Calculated properties

With r2SCAN meta-GGA, we obtain for Al₈C₃N₄ (No. 166) a density of electronic states g(E) within roughly 0.4 eV on either side of the Fermi level of 0.086 states/eV per atom. Calculations on the (110) surface of CaHf4Zn5 (P4/mmm) (9.4 Å film) with DFT-LDA yield an E_vac − E_F of 3.35 eV. With HSE06 hybrid DFT, we obtain for a Cr-for-Mn substitution (Cr_Mn) (site 2 of 2) in MnSb₂Te₄ (No. 2) (on 1 of 4 sublattice sites) (remark: not the ground state) a calculated widest band gap in the vicinity of the Fermi level of 0.217 eV, a calculated HOMO-LUMO energy gap ΔE_HL of 0.217 eV, a M_tot per cell of 19 Bohr magnetons and a maximum spin magnetic moment on a single atom of 4.398 Bohr magnetons. With r2SCAN0, we obtain for TaSr₅Sb₃O₁₅ (No. 156) (remark: doubtful: it includes the strain energy of another functional's geometry) an E_mix (ref. Sr₅Ta₄O₁₅ and Sr₅Sb₄O₁₅, both P-3m1) of -3.777 meV per atom. Calculations on Sn₂CuPd (No. 164) with N12 yield a density of electronic states g(E) within roughly 0.2 eV on either side of the Fermi level of 0.338 states/eV per atom and a mean magnitude of the group velocity on the Fermi surface of 10.31 10⁵ m/s. Calculations on Ti₅Te₈ (No. 12) with HSE06 hybrid DFT yield a density of electronic states g(E) within roughly 0.4 eV on either side of the Fermi level of 0.505 states/eV per atom. Calculations on Ca2Au4SO7 (P1) (middle pair) with r2SCAN+rVV10 yield an energy change ΔE on forming the pair from isolated defects of -0.106 eV. With DFT (PBEsol), we obtain for In₅AgLa (No. 123) a density of electronic states g(E) within roughly 0.4 eV on either side of the Fermi level of 0.448 states/eV per atom. With DSH, we obtain for a neutral Ti monovacancy (V_Ti) in TiCdO₃ (No. 26) (40-atom supercell) (remark: doubtful) a calculated widest band gap in the vicinity of the Fermi level of 1.815 eV. Measurements on undoped TiCdO3 (phase not stated) find a band gap of 2.8 eV. Calculations on an As-for-Ge substitution (As_Ge) in HfGeO₄ (No. 88) (12.5% As doping) with r2SCAN meta-GGA yield a M_tot per cell of 1 Bohr magnetons and a maximum spin magnetic moment on a single atom of 0.186 Bohr magnetons. Calculations on a (100)-oriented surface of NbAs₂ (No. 12) (16.3 Å thin film) with DFT-LDA (remark: doubtful: it includes the strain energy of another functional's geometry) yield a surface energy γ of 1.78 J m⁻². Calculations on SnAuPt₆ (No. 123) with DFT (PBEsol) yield a density of electronic states g(E) within roughly 0.4 eV on either side of the Fermi level of 0.884 states/eV per atom. With DFT (PBEsol), we obtain for a (100)-oriented surface of InV₂ (No. 139) (6.3 Å thin film) a surface energy γ of 2.30 J m⁻². Calculations on a (11-20)-oriented surface of HCoOCl (No. 186) (4.9 Å thin film) with HISS yield an EA of 3.90 eV. Calculations on Al₃AgY₃Ge₂ (No. 189) with PET-OMat-S (machine-learned potential) yield a bulk modulus K of 79 GPa. Calculations on S substituting for N in B5N4P (I-4) (1 in 16) with r2SCAN meta-GGA yield a calculated widest band gap in the vicinity of the Fermi level of 3.271 eV and a calculated HOMO-LUMO energy gap ΔE_HL of 0.000 eV. With r2SCANh, we obtain for InLuTeSe (No. 8) a calculated energy band gap of 1.34 eV. Calculations on a (0001)-oriented surface of C40 TaGe₂ (9.0 Å thin film) with PET-OMat-S (machine-learned potential) (remark: doubtful) yield a surface energy γ of 1.50 J m⁻². Calculations on a Ti-for-Hf substitution (Ti_Hf) (site 1 of 2) in InHf₂Te₄ (No. 10) (on 1 of 8 sublattice sites) with r2SCAN meta-GGA yield a density of electronic states g(E) within roughly 0.4 eV on either side of the Fermi level of 0.449 states/eV per atom. Calculations on Cu₄La₂Ge₃As (No. 99) with r2SCAN+SOC yield a density of electronic states g(E) within roughly 0.4 eV on either side of the Fermi level of 0.212 states/eV per atom. With HSE06 hybrid DFT, we obtain for a P-for-Te substitution (P_Te) in La₃Te₂S (No. 164) (on 1 of 8 sublattice sites) a substitutional energy of -0.31 eV. With DFT-LDA, we obtain for the (11-20) surface of InAl2 (P-3m1) (6.0 Å film) a surface energy γ of 0.67 J m⁻². With r2SCAN meta-GGA, we obtain for a neutral Li-on-Si antisite defect (Li_Si) in NiScLiSi (No. 216) (32-atom supercell) a M_tot per cell of 1.074 Bohr magnetons and a maximum spin magnetic moment on a single atom of 0.098 Bohr magnetons. With r2SCAN meta-GGA, we obtain for CaCuAu3Al8 (C2/m) (remark: doubtful: the cell and its end members may not have kept one structure) an E_mix (ref. CaCu₄Al₈ and CaAu₄Al₈, both I4/mmm) of -6.268 meV per atom.